DFT results

When orthorhombic GaRhY [Pnma, No. 62] (relaxed using the r2SCAN functional, b the shortest axis and c the longest) is calculated with HSE06 + Boltzmann transport with a constant mean free path (remark: not checked against measurements), the transverse orbital magnetoresistance Δρ/ρ (averaged over three axes, with field times mean free path at 100 T nm) is 3.1 %, the transverse orbital magnetoresistance Δρ/ρ (averaged over three axes, with field times mean free path at 1000 T nm) is 59 %, the longitudinal orbital magnetoresistance Δρ/ρ (averaged over three axes, with field times mean free path at 100 T nm) is 1.7 % and the longitudinal orbital magnetoresistance Δρ/ρ (averaged over three axes, with field times mean free path at 1000 T nm) is 29 %.
We ran ωB97M-V//ωB97X-D3(BJ) on the F-loss channel forming COF2⁻ in DEA to gaseous CF3O (parent molecule: trifluoromethoxy radical) (remark: not checked against measurements) and found that its thermochemical threshold energy at 0 K is 1.08 eV.
We ran RPBE ΔSCF on r2SCAN+rVV10 geometries on a Ti atom (bonded to 4 Cl, and to Co and 2 Si of the surface) of intact adsorbed TiCl4 on bare CoSi2(111) slab whose topmost trilayer is Si–Co–Si (areal coverage of 0.91 per square nanometer) (remark: not checked against measurements; at best metastable, as a reacted form is lower; less sure for a transition metal in a compound) and found that its core-level Ti 2p3/2 binding-energy shift (relative to Ti bonded to 4 Cl in gaseous TiCl4, after adding the adsorbate-free surface's work function) is -4.33 eV.
When the gas-phase reaction CHCF → CCF + H is calculated with RPBE//PBE0-D3(BJ), the reaction enthalpy at 298 K is 517.8 kJ/mol.
When one He atom on free-standing graphene with a single C vacancy is calculated with RPBE-D3(0) on r2SCAN+rVV10 geometries (remark: r2SCAN+rVV10 missed its lab check on the few such cases measured), the adsorption energy (in its physisorption well, negative if bound) is -0.023 eV.
We ran transition-state theory on rev-vdW-DF2//r2SCAN+rVV10 on the reaction Ru(tmm)(CO)3 → Ru(tmm)(CO)2* + CO (Ru(tmm)(CO)3 = tricarbonyl(trimethylenemethane)ruthenium) at a full inhibitor layer of butyltrihydroxysilane (bound by Si(nBu)(OH)3 + H* → SiC4H11O2* + H2O; 2.8 per nm²), less one molecule per cell, on a-SiO2 (4.1 OH/nm²) (1.45 nm² slab cell, gas phase at 10 Pa) (remark: not checked against measurements; one patch of a glass that a learned potential made; the slab has a lower form; with estimated vibrations) and found that its log10 of the net rate per site in s⁻¹, ignoring competing reactions (150 °C) is -17.3, its log10 of the net rate per site in s⁻¹, ignoring competing reactions (250 °C) is -14.3 and its log10 of the net rate per site in s⁻¹, ignoring competing reactions (350 °C) is -12.3.
When the reaction Ta(CH3O)3(NH2)* → Ta(CH3O)3(NH)* + H* on N-terminated ε-TaN(10-11) is calculated with harmonic transition-state theory on rev-vdW-DF2 (remark: this method missed its lab check on barriers; a stray imaginary mode, so a lower structure may lie near), the log10 of the forward rate constant in s⁻¹ (200 °C) is 3.8, the log10 of the forward rate constant in s⁻¹ (300 °C) is 5.5, the log10 of the forward rate constant in s⁻¹ (400 °C) is 6.8 and the log10 of the backward rate constant in s⁻¹ (300 °C, per site at unit coverages) is -3.2.
When [Ru(C3H6NO3)(H2O)4]2+ in water (octahedral, doublet, ligand bound by 1 amine N and 1 carboxyl O, protonated at alcohol O; ligand, in any protonation state: L-serinate) is calculated with ωB97M-V/SMD//B3LYP-D4 with no outer waters, the Wiberg bond order from Ru to the ligand's carboxyl O is 0.55, the Wiberg bond order from Ru to the ligand's amine N is 0.48, the lowest Wiberg bond order from Ru to water is 0.27 and the highest Wiberg bond order from Ru to water is 0.42.
We ran ωB97X-D3(BJ) on gaseous AlFCl2⁺ (doublet, cation of: dichlorofluoroaluminium) and found that its harmonic wavenumber (mode 1 of 6 in ascending order) is 145 cm-1, its harmonic wavenumber (mode 2 of 6 in ascending order) is 178 cm-1, its harmonic wavenumber (mode 3 of 6 in ascending order) is 194 cm-1, its harmonic wavenumber (mode 4 of 6 in ascending order) is 413 cm-1, its harmonic wavenumber (mode 5 of 6 in ascending order) is 469 cm-1 and its harmonic wavenumber (mode 6 of 6 in ascending order) is 1003 cm-1.
We ran PBEsol on atomic site-swapping disorder in orthorhombic Ni2Si [Pnma, No. 62] (long-range atomic order 0.74, ordered limit 1, random limit 0) (remark: a cell changed shape, which a film might not allow) and found that its root-mean-square displacement of the atoms from their lattice sites is 0.32 Å and its largest principal strain against the perfect crystal at equal volume (in any cell, uncertain by up to 2 points) is 4.2 %.
When pseudomorphic Pd on Ru(0001) is calculated with r2SCAN+rVV10 (remark: this method missed its lab check on wetting), the binding energy per atom of the first monolayer against free atoms (positive if bound) is 4.91 eV and the energy per atom to bury the first monolayer under the substrate's top layer is 1.02 eV.
When Si2 adsorbed on Ir(211) is calculated with optB88-vdW//rev-vdW-DF2 (remark: the same calculation in rev-vdW-DF2 missed its lab check; some starts fell apart, so it may be short-lived), the formation energy (against SiH4(g) and H2(g)) is -3.18 eV.
We ran LAK on orthorhombic Sr2LiGe3 [Fddd, No. 70] (crystal structure from r²SCAN, cell edges a, b, c in order of increasing length) (remark: its Fermi surface is small, so slight doping could change this greatly) and found that its mean Fermi velocity is 2.29 ×10⁵ m/s.
We ran r2SCAN+rVV10 on the reaction BuSH → SBu* + H* (by S-H scission; BuSH = butanethiol) on fluorine-functionalized amorphous HfO2 at a coverage of 6.7 F/nm² (simulation cell cross-section 1.19 nm²) (remark: one patch of a glass that a learned potential made; the slab has a lower form) and found that its length of the new H-O bond in the product is 1.03 Å and its length of the new S-Hf bond in the product is 2.61 Å.
We ran PBEsol ΔSCF on r2SCAN geometries on Cl on O's site next to Ge on Zr's site in monoclinic ZrO2 [P21/c] (charge +1, on the O site with 3 Zr at 2.05 to 2.16 Å, atom: O with 1 Ge at 1.83 Å and 3 Zr at 2.13 to 2.30 Å, 1.8 Å from the defect) (remark: such values missed their lab check) and found that its core-level O 1s binding-energy shift (relative to the same site in the perfect crystal) is 0.92 eV and its core-level O 1s binding-energy shift (relative to the mean over O's sites in the perfect crystal) is 1.14 eV.
We ran HSE06 on r2SCAN geometries on an O atom (bonded to 1 In and 3 Zn; 2.69 Å from the defect) at an O vacancy holding two H (charge +2; as one H on metal and a hydroxyl; the missing O was bonded to 1 In and 3 Zn; nearest metals In at 2.0 Å, Zn at 2.1 Å, Zn at 2.3 Å, Zn at 2.8 Å and Zn at 3.1 Å) in amorphous indium gallium zinc oxide with an atomic ratio of In:Ga:Zn = 3:1:1 (remark: such values missed their lab check; a learned potential made the glass) and found that its quadrupole coupling C_Q of ¹⁷O is 1.96 MHz.
We ran harmonic transition-state theory on r2SCAN+rVV10//rev-vdW-DF2 on the reaction SiCH2CHCH2* → CH2CHCH2* + Si* on Ni/Si-terminated NiSi(111) (remark: the same calculation in rev-vdW-DF2 missed its lab check on barriers; a pose that displaces a surface atom is lower) and found that its log10 of the forward rate constant in s⁻¹ (200 °C) is 10.5, its log10 of the forward rate constant in s⁻¹ (300 °C) is 11.1 and its log10 of the forward rate constant in s⁻¹ (400 °C) is 11.6.
When the first transition state in the aqueous cleavage of the Si-O bond of SiF3-OSiH3 (a cluster model of SiO2) by water (helped by H2PO4⁻) (3 further explicit waters, etchant at 1 mol/L, associative path; at this point: Si-O forms) is calculated with B3LYP-D4/C-PCM, the Si-O distance (bond to the leaving group) is 1.596 Å, the magnitude of the imaginary frequency is 158 cm-1, the Si-O distance (forming bond) is 2.239 Å and the angle between the forming bond and the bond to the leaving group is 85 degrees.
When the (10-10) inversion domain boundary with the Holt structure in hexagonal InAs [P6_3mc, No. 186] (after in-plane rigid-body translation from the ideal structure, repeat period 30 Å) is calculated with TASK on r2SCAN geometries (remark: not checked against measurements), the computed band gap narrowing is 0.311 eV, the valence band edge relative to the perfect crystal's is 0.244 eV and the conduction band edge relative to the perfect crystal's is -0.067 eV.
When the reaction CH3* → CH2* + H* (decomposition of an adsorbed fragment; the group's H moves to a surface C atom that is bonded to its site) at the two atoms of one dimer (C-CH3 and bare C) on otherwise H-covered diamond(001)-2×1 (periodic surface cell, 1.01 nm²) is calculated with rev-vdW-DF2//r2SCAN+rVV10 (remark: r2SCAN+rVV10 missed its lab check on barriers), the activation barrier is 1.46 eV and the reverse barrier is 1.71 eV.
We ran HSE06 on r2SCAN geometries on an O atom (neighbours Ga at 1.94 Å (which has 3 O), Zn at 2.10 Å (4 O), In at 2.22 Å (4 O), In at 2.35 Å (5 O); H at 1.90 Å; 1.9 Å from the defect) at an O vacancy holding two H (charge +1; as two H on metals; the missing O was bonded to 2 In and 1 Ga; nearest metals Ga at 1.7 Å, In at 2.0 Å, In at 2.4 Å, Ga at 3.3 Å and Zn at 3.9 Å) in a-InGaZnO4 at a low density of 4.75 g/cm³ (remark: a learned potential made the glass; the structure isn't a minimum in HSE06; this form is never the stable one in HSE06) and found that its isotropic ¹⁷O hyperfine coupling is -85.0 MHz, its principal ¹⁷O hyperfine value (smallest in size) is -51.0 MHz, its principal ¹⁷O hyperfine value (middle in size) is -52.0 MHz and its principal ¹⁷O hyperfine value (largest in size) is -152 MHz.
We ran PBEsol on rescaled r2SCAN geometries on the Si_Al-H_i pair in cubic Al [Fm-3m, No. 225] (supercell of 108 sites, pair distance 4.36 Å, 1 shared host neighbour, H with 4 neighbouring Al) (remark: not checked against measurements; takes r2SCAN's k-mesh correction, which is too large for this functional) and found that its binding energy (positive if they attract) is 0.004 eV.
When the 16 O atoms (those within 4 Å of the defect) at an O vacancy holding two H (charge 0; as two H on metals; the missing O was bonded to 4 In; nearest metals In at 2.1 Å, In at 2.2 Å, In at 2.2 Å, In at 2.3 Å and Zn at 3.5 Å) in a-In-Zn-O (cation ratio In:Zn = 1:1) is calculated with r²SCAN (remark: not checked against measurements; a learned potential made the glass), the mean initial-state O 1s binding-energy shift (relative to the same atoms without the defect) is -0.01 eV.
We ran scalar-relativistic CCSD(T) on an isolated pair of neutral Co and Te atoms (lowest electronic state found, head-on collision, by centre-of-mass energy) (remark: not checked against measurements) and found that its distance of closest approach (at 3 eV) is 1.741 Å, its distance of closest approach (at 10 eV) is 1.577 Å, its distance of closest approach (at 30 eV) is 1.366 Å and its distance of closest approach (at 100 eV) is 1.100 Å.
We ran r2SCAN+rVV10 on a single Ru adatom on monolayer 1T-SnS2 (remark: functionals disagree on its spin) and found that its distance to the nearest S atom (at the easiest hop's saddle) is 2.25 Å, its height above the clean surface's outermost atom (at the easiest hop's saddle) is 1.38 Å, its Bader charge (at the easiest hop's saddle) is 0.48 e and its magnitude of its Hirshfeld spin moment (at the easiest hop's saddle) is 1.86 μB.
When the gas-phase addition MoO2Cl2 + H2 → MoH(O)(OH)Cl2 is calculated with transition-state theory with Eckart tunneling on PW6B95-D3(BJ)//ωB97X-D3(BJ) (remark: not checked against measurements; may be far slower at low pressure), the log10 of the rate constant in cm³ molecule⁻¹ s⁻¹ (100 °C, high-pressure limit) is -35.6, the log10 of the rate constant in cm³ molecule⁻¹ s⁻¹ (200 °C, high-pressure limit) is -30.9, the log10 of the rate constant in cm³ molecule⁻¹ s⁻¹ (300 °C, high-pressure limit) is -27.6 and the log10 of the rate constant in cm³ molecule⁻¹ s⁻¹ (400 °C, high-pressure limit) is -25.3.
When the reaction Si-O + H2 → Si-H + H-O of one molecule with one Si-O bond in low-k organosilicate glass (SiCOH) with a 1:3 CH3:Si ratio (Si30C10O55H30 supercell) (typical-bond average, N = 3) is calculated with PBE0-D3(BJ) on r2SCAN+rVV10 geometries (remark: the same calculation in r2SCAN+rVV10 missed its lab check on reaction energies; the glass is a bond-switching model), the reaction energy (from the free gas and the empty glass, negative if favourable) is 1.30 eV.
When Ni(CH3C(O)CC(CH3)O)(ads) on NiAl(110) (Al/Ni-terminated) is calculated with r2SCAN+rVV10//rev-vdW-DF2 (remark: the same calculation in rev-vdW-DF2 missed its lab check), the formation energy (against Ni(s), CH4(g), H2O(g) and H2(g)) is 5.71 eV.
We ran RPBE//rev-vdW-DF2 on *CH2C + *O → *CHC + *OH on W(110) (remark: a lower path, on which other bonds change too, may exist) and found that its activation barrier from the separately adsorbed reactants is 1.54 eV.
When SiH4 adsorbed on the β-Si3N4(0001) surface bearing 6.0 F and 6.0 NH groups per nm² (molecularly adsorbed at 0.67 per nm²) is calculated with ωB97M-V//r2SCAN+rVV10 (remark: not checked against measurements), the adsorption energy (negative if bound) is -0.29 eV.
When 3C-SiC (F-43m) containing 1.8×10²¹ cm⁻³ of substitutional Sb_Si (3.7% of the Si sublattice) (without spin-orbit coupling, periodic arrangement of neutral dopant atoms, undoped bulk r2SCAN cell dimensions) is calculated with HSE06 on r2SCAN geometries (remark: this method missed its lab check), the computed change in the band gap (undoped host with as many electrons in jellium) is -0.076 eV, the optical effective mass (undoped host with as many electrons in jellium) is 0.363 m_e and the unscreened plasma energy (undoped host with as many electrons in jellium) is 2.61 eV.
When coherently strained Nb on Au(110) is calculated with PBEsol (remark: the same calculation in r2SCAN+rVV10 missed its lab check on wetting; the program warned about an electronic state), the binding energy per atom of the first monolayer against free atoms (positive if bound) is 6.66 eV.